1. (110) MoVNb$_2$ surface [F-43m, No. 216], 8.9 Å thick film: HSEsol WF 4.64 eV
2. In5S7 [C2/m], (110) surface, 7.2 Å film: GGA-PBEsol electron affinity (EA) 4.86 eV
3. Zn$_2$Sr$_3$Ba [P4mm, No. 99], La-for-Sr substitution (13-fold site), 1 out of 12: r2SCAN+SOC average DOS within approximately ±0.4 eV of the Fermi level 0.858 states/eV per atom
4. (110) SnFeMn$_2$ surface [F-43m, No. 216], 4.2 Å thick film: HISS calculated E$_g$ 0.00 eV
5. (010) NbW$_2$TiO$_8$ surface [Imm2, No. 44], 10.3 Å thick film: MACE-MPA-0 (machine-learned potential) E$_{surf}$ 0.74 J/m2
6. (110) ZnTe surface [F-43m, No. 216], 8.6 Å thick film: GGA-PBEsol E$_{surf}$ 0.33 J/m2; vs experiment: surface energy 0.56 J/m² ((110) face, fracture energy, fracture experiments)
7. L12 TaCo3 [Pm-3m], Nb substituting for Co, 1 in 24: GGA-PBEsol lattice parameter along the a axis 3.617 Å, average of the 12 shortest interatomic distances from the doping site 2.624 Å, volume change per atom 2.511 %
8. Ga$_4$In$_7$Sr$_3$ [P-1, No. 2], neutral Sr on the In site (5-fold site), supercell size: 28 atoms: optB88-vdW average DOS within approximately ±0.4 eV of the Fermi level 0.384 states/eV per atom
9. In$_3$Zr$_5$ [P6$_3$/mcm, No. 193], neutral Zr self-interstitial, supercell size: 32 atoms: HSE average DOS within approximately ±0.4 eV of the Fermi level 0.758 states/eV per atom
10. (001) In$_2$S$_2$Se surface [C2/c, No. 15], 6.0 Å thick film: HSE average nearest-neighbour interatomic distance 2.472 Å, film thickness (nucleus to nucleus) 3.453 Å, min. internuclear distance 2.404 Å
11. Na3LiWO5 [P-1], (010) surface, 11.4 Å film: r2SCAN+D3(BJ) ionization energy 4.64 eV
12. AlScO$_3$ perovskite, P-for-Al substitution, 1 out of 8: DD-RSH-CAM calculated largest spacing between adjacent energy levels near the Fermi level 5.233 eV, calculated energy gap between occupied and unoccupied states 5.233 eV
13. Zr3Nb2MoN6 [P-6m2], W substituting for Nb, 1 in 8: BEEF-vdW (remark: doubtful: it includes the strain energy of another functional's geometry) ΔE$_{sub}$ 2.11 eV
14. (010) SnPb$_4$Se$_2$Te$_3$ surface [Imm2, No. 44], 12.6 Å thick film: GGA-PBEsol calculated E$_g$^dir 0.741 eV
15. Ca2Ag5Zn5 [Pmmm], neutral Ca vacancy (next to 6 Ag and 12 Zn), 24-atom cell, from the pure elements: PET-OMat-S (machine-learned potential) formation energy E$_f$ 2.30 eV
16. InSiTe$_3$ [P-31m, No. 162], sheet, 1L: r2SCAN+D3(BJ) ionization energy 5.48 eV